Simulation summary

According to DFT-PBEsol, triclinic Y4Al2SnPbSi4 [P-1] has a density of states N(E) averaged over approximately EF ± 0.4 eV of 0.419 states/eV per atom and a mixing energy relative to Y2AlSnSi2 and Y2AlPbSi2 in the C2/m structure of 2.020 meV atom⁻¹.
According to DFT-PBEsol, the (111) surface of Sr2CoH6 [Fm-3m] (4.3 Å film) (remark: doubtful: it includes the strain energy of another functional's geometry) has a specific surface energy of 0.59 J/m2.
According to DFT (r2SCAN), orthorhombic YThP4 [Pmn2_1] (remark: doubtful: the cell and its end members may not have kept one structure) has a mixing energy relative to ThP2 and YP2 in the Pnma structure of 35.66 meV atom⁻¹.
At the DFT-PBEsol level, the (11-20) surface of LuHf2Zr [P-6m2] (6.4 Å film) shows a mean nearest-neighbour (NN) spacing of 3.008 Å, a slab thickness between the outermost nuclei of 5.149 Å and a shortest interatomic distance d_min of 2.946 Å.
At the PBE+D3 level, Cd replacing Ga (CdGa) (site 2 of 2) in rhombohedral Ga2AlInO6 [R3] (sublattice concentration 1/8) shows a net μ_spin per cell of 1 Bohr magnetons and a largest on-site spin moment of 0.100 Bohr magnetons.
At the PET-OMat-S (machine-learned potential) level, a neutral Li antisite on the Te site (LiTe) in tetragonal KLiTe [P4/nmm] (in-plane strain: +1.5% biaxial, plane: (001), cell size: 24 atoms, μi = μi(pure element)) shows a formation energy of 4.48 eV.
At the DFT-PBEsol level, Ag replacing Hg (AgHg) (site 1 of 2) in trigonal CdHg2Se3 [P3m1] (sublattice concentration 1/8) shows a theoretical electronic gap between occupied and empty levels of 0.000 eV.
At the DFT (r2SCAN) level, hexagonal LuRh3B2 [P6/mmm] shows a length of lattice vector a of 5.338 Å, a c-axis length of 3.128 Å, a calculated density of 10.87 g/cm3, a mean nearest-neighbour (NN) spacing of 2.343 Å and an average nearest-neighbor distance around Lu (CN = 20) of 3.093 Å.